| Crystal | System | Functional | Remark | Reaction energy for separately adsorbed reactants and products [eV] |
|---|---|---|---|---|
| reaction RuO(dmbd)* → Ru(dmbd)* + O* on Ru(10-15) | dmbd: 2,3-dimethylbutadiene | RPBE//rev-vdW-DF2 | this method puts whole depositions too far uphill | -0.51 |
| (CH3)3CNH2* dissociation to (CH3)3CNH* + H* at the (111) surface of molybdenum | - | r2SCAN+rVV10//rev-vdW-DF2 | not checked against measurements | -0.97 |